DFT results

gas-phase protolysis MoH2Cp2 + HBr → MoHCp2Br + H2 by transition-state theory with Eckart tunneling on PBE0-D3(BJ)//ωB97X-D3(BJ) (remark: the same calculation in ωB97M-V missed its lab check on rates) → base-10 logarithm of the limiting high-pressure rate constant k∞ in cm³ molecule⁻¹ s⁻¹ at 100 °C -24.6, base-10 logarithm of the limiting high-pressure rate constant k∞ in cm³ molecule⁻¹ s⁻¹ at 200 °C -22.1, base-10 logarithm of the limiting high-pressure rate constant k∞ in cm³ molecule⁻¹ s⁻¹ at 300 °C -20.4, base-10 logarithm of the limiting high-pressure rate constant k∞ in cm³ molecule⁻¹ s⁻¹ at 400 °C -19.2
wurtzite AlN (P63mc), Ca on Al's site next to Zr on Al's site, charge +1, spin 1/2, about C1 symmetry, nucleus: N with 4 Al at 1.85 to 1.90 Å, 2.76 Å from the atom with the most spin by r²SCAN on HSE06 geometries → ¹⁴N quadrupole coupling constant e²qQ/h -0.09 MHz, net spin within the atom's Voronoi cell 0.072 electrons
InGaZnO4 (P2/m), Rh on Ga's site, Ga and Zn ordered in rows, charge -1, spin 1/2, about Cs symmetry, nucleus: In with 6 O at 2.15 to 2.23 Å, 3.63 Å from the atom with the most spin, mean of 2 alike by PBEsol on HSE06 geometries (remark: the isotropic part lacks core polarization) → Fermi contact hyperfine parameter a of ¹¹⁵In -24.2 MHz, anisotropic ¹¹⁵In hyperfine interaction constant b (A∥ = a + 2b) 0.36 MHz
a-InGaO (In:Ga = 2:1), O atom (bonded to 3 In and 1 Ga; 3.78 Å from the defect) at an O vacancy holding one H (charge +1; as H on metal; the missing O was bonded to 4 In; nearest metals In at 2.0 Å, In at 2.2 Å, In at 2.3 Å, In at 2.6 Å and In at 3.6 Å) by HSE06 on r²SCAN geometries (remark: such values missed their lab check; a learned potential made the glass) → C_Q (e²qQ/h) of ¹⁷O -2.00 MHz